{"compound": "intermetallic Sc4FeGa", "system": "slab cut parallel to the (010) plane, thickness t ≈ 12 Å (ordered-cell indices), Mg substitution at the outermost Sc sites", "method": "HSE06 hybrid DFT", "work function Φ [eV]": 3.55}
{"compound": "intermetallic Ti3Nb13", "space_group": "#38", "method": "MS0", "near-Fermi-level density of states (DOS, window half-width ≈ 0.4 eV) [states/eV per atom]": 1.476}